First-principles data

With r2SCAN on PBEsol geometries, we obtain for randomly distributed C interstitials in cobalt (P63/mmc) (3.1 per 100 lattice sites, begun with parallel moments) (remark: this functional tends to overestimate metals' moments) a magnetic moment magnitude averaged over atoms of 1.69 μB and a largest local magnetic moment magnitude of 1.90 μB.